When BiFeO3 (bismuth ferrite) [C2/c] is calculated with r2SCAN+U, the elastic constant C44 is 58.4 GPa, the elastic constant C55 is 64.4 GPa, the elastic constant C66 is 65.8 GPa, the elastic constant C15 is 12.9 GPa, the elastic constant C25 is -3.3 GPa and the elastic constant C35 is 0.2 GPa.
We ran r2SCAN+rVV10 on Cl2F6O2Sb [P-1] and found that its elastic constant C45 is -1.2 GPa, its elastic constant C46 is 0.3 GPa and its elastic constant C56 is 3.7 GPa.